DFT results

a Si vacancy near the SiO2/Si0.5Ge0.5(001) interface (Si0.5Ge0.5 strained to Si) (4.9 angstroms inside the Si0.5Ge0.5 from interface 1, at a site with 2 Ge and 2 Si bonds) was studied in HISS (remark: one site in one model; shallow levels aren't counted; a nearby site is lower; a lower state of another sort isn't counted; a broken-symmetry spin state), where its stable charge state q at EF = EV (Si0.5Ge0.5) equals 0.00 e and its stable defect charge state at EF = EC of Si0.5Ge0.5 equals -2 e.